According to SevenNet-l3i5 (machine-learned potential), Ta6WMo (I4/mmm) has a bulk modulus of 195 GPa.
At the SevenNet-l3i5 (machine-learned potential) level, Sn₃Au₂Pd (R3̄c, rhombohedral) shows a bulk modulus of 76 GPa.
According to PET-OMAD-S (machine-learned potential), In4B4P2Sb3As3 (Fmm2) has a bulk modulus of 78 GPa.
At the PET-OMat-S (machine-learned potential) level, TiHfSi (P4/nmm, tetragonal) shows a bulk modulus of 133 GPa.